[hybrid DFT (HSE06)] BaNbSbO6 (#8) (remark: doubtful): me* = 0.71 m_0
[TASK] Y4Se3STe2 (#5): me* = 0.47 m_0
[DFT-PBEsol] AgGaSnO4 (#82): me* = 0.27 m_0
[r²SCAN+D3(BJ)-ATM] Rb6OTe2 (#164): me* = 0.31 m_0
[hybrid DFT (HSE06)] InAl6P7 (#44) (remark: doubtful): me* = 0.33 m_0
[MVS] CsKS (#129): me* = 0.34 m_0
[PBEsol+D3(BJ)] CsLi2P (#166): me* = 0.25 m_0
[DFT (r2SCAN)] NaBaAgSnTe3S (#1): me* = 0.52 m_0
[HLE16] KCdP (#187): me* = 0.12 m_0
[DFT (r2SCAN)] KNa3Pt2H4 (#115): me* = 0.40 m_0
[GLLB-SC] HfSi3C4 (#115): me* = 0.38 m_0
[hybrid DFT (HSE06)] BaSrBiF (#129) (remark: doubtful): me* = 0.83 m_0
[GLLB-SC] PbZnSSe (#156): me* = 0.21 m_0
[DFT (LDA)] SrGa2Se4 (#97): me* = 0.33 m_0
[PBEsol+D3] HgSiF6 (#148): me* = 0.58 m_0
[AM05] SrPbO3 (I4/mcm) (remark: doubtful: the gap is so narrow that the bands may be inverted): me* = 0.19 m_0